Computed values

When the reaction Ru(CH2C(CH)CH2)(CO)3* → Ru(CO)3* + CH2C(CH)CH2* on Ru(0001) precovered with 12.6 O per nm² (1.59 nm² cell) is calculated with harmonic transition-state theory on optB88-vdW//rev-vdW-DF2 (remark: the same calculation in rev-vdW-DF2 missed its lab check on clean surfaces' barriers; the barrier may be too high, as the path starts above the reactants' lowest state), the log10 k_fwd (s⁻¹) at 200 °C is 0.8, the log10 k_fwd (s⁻¹) at 300 °C is 2.9, the log10 k_fwd (s⁻¹) at 400 °C is 4.4 and the log10 of the backward rate constant in site⁻¹ s⁻¹ at 300 °C and unit coverages is -3.9.

We ran harmonic transition-state theory on rev-vdW-DF2 on the reaction RhCp(CO)2* + O* → Rh(CO)2* + cyclo[CH(O)CHCHCHCH]* on Rh(211) (remark: this method missed its lab check on barriers; a bond is so stretched that an adsorbate may be little more than its pieces; the barrier may be far too high, as the path may not begin at the reactant's lowest pose) and found that its log10 of the forward rate constant in site⁻¹ s⁻¹ at 200 °C and unit coverages is -6.9, its log10 of the forward rate constant in site⁻¹ s⁻¹ at 300 °C and unit coverages is -3.4 and its log10 of the forward rate constant in site⁻¹ s⁻¹ at 400 °C and unit coverages is -0.9.

When the reaction HI* → H* + I* on Mo(110) precovered with 2.3 acac per nm² (1.75 nm² cell, acac: acetylacetonate) is calculated with harmonic transition-state theory on RPBE//rev-vdW-DF2 (remark: the layer has a lower arrangement that the search missed; the saddle is mainly another motion than the bond's breaking; the reactant is unbound in this method, so this means little), the log10 k_fwd (s⁻¹) at 200 °C is 7.2, the log10 k_fwd (s⁻¹) at 300 °C is 8.2 and the log10 k_fwd (s⁻¹) at 400 °C is 8.9.

When the reaction IrCp(CO)* → Ir(CO)* + (Cp)* on Ir(100) is calculated with harmonic transition-state theory on r2SCAN+rVV10//rev-vdW-DF2 (remark: the same calculation in rev-vdW-DF2 missed its lab check on barriers; an adsorbate's ring lies on the surface, and has nearly left its metal), the log10 k_fwd (s⁻¹) at 200 °C is 3.3, the log10 k_fwd (s⁻¹) at 300 °C is 5.2 and the log10 k_fwd (s⁻¹) at 400 °C is 6.4.

We ran harmonic transition-state theory on RPBE//rev-vdW-DF2 on the reaction NiCl2* → NiCl* + Cl* on Al-terminated NiAl(100) (remark: it probably has a faster way to split) and found that its log10 k_fwd (s⁻¹) at 200 °C is 11.1, its log10 k_fwd (s⁻¹) at 300 °C is 11.3, its log10 k_fwd (s⁻¹) at 400 °C is 11.5, its log10 of the backward rate constant in site⁻¹ s⁻¹ at 300 °C and unit coverages is 9.4 and its log10 of the reaction probability per incident gas molecule at 300 °C is 0.0.

When *CH3C(N)NC → *CH2C(N)NC + *H on the Al/Ru-terminated RuAl(110) facet is calculated with harmonic transition-state theory on rev-vdW-DF2 (remark: this method missed its lab check on barriers), the log10 k_fwd (s⁻¹) at 200 °C is 2.7, the log10 k_fwd (s⁻¹) at 300 °C is 4.4, the log10 k_fwd (s⁻¹) at 400 °C is 5.5 and the log10 of the backward rate constant in site⁻¹ s⁻¹ at 300 °C and unit coverages is 5.8.

We ran harmonic transition-state theory on r2SCAN+rVV10//rev-vdW-DF2 on the reaction Ni(iPr-amd)2* + H* → Ni(iPr-amd)* + HiPr-amd* on Ni/Si-terminated NiSi(111) (HiPr-amd: N,N'-diisopropylacetamidine, iPr-amd: N,N'-diisopropylacetamidinate) (remark: the same calculation in rev-vdW-DF2 missed its lab check on barriers; the surface itself rearranges) and found that its log10 of the forward rate constant in site⁻¹ s⁻¹ at 200 °C and unit coverages is 0.9, its log10 of the forward rate constant in site⁻¹ s⁻¹ at 300 °C and unit coverages is 3.2, its log10 of the forward rate constant in site⁻¹ s⁻¹ at 400 °C and unit coverages is 4.8 and its log10 of the backward rate constant in site⁻¹ s⁻¹ at 300 °C and unit coverages is -16.7.

When *CH3C(CH)NCCHN → *CH2C(CH)NCCHN + *H on the Co/Si-terminated CoSi2(110) facet is calculated with harmonic transition-state theory on optB88-vdW//rev-vdW-DF2 (remark: the same calculation in rev-vdW-DF2 missed its lab check on barriers), the log10 k_fwd (s⁻¹) at 200 °C is 2.7, the log10 k_fwd (s⁻¹) at 300 °C is 4.3, the log10 k_fwd (s⁻¹) at 400 °C is 5.4 and the log10 of the backward rate constant in site⁻¹ s⁻¹ at 300 °C and unit coverages is 9.1.